Computed values

## a 5-atom Ru cluster on TiN(111), with a full layer of O in the places of the next N, lowest form found, unreacted with the surface
r2SCAN+rVV10 results
remark: this method missed its lab check; an idealized termination
binding energy per atom relative to isolated adatoms (positive = bound): 0.94 eV
energy to remove one atom from the cluster as an isolated adatom: 1.81 eV
excess energy per atom relative to the bulk metal: 2.84 eV
cohesive energy per atom of the adsorbed cluster, including its bonding to the surface, vs. free atoms (positive = bound): 3.83 eV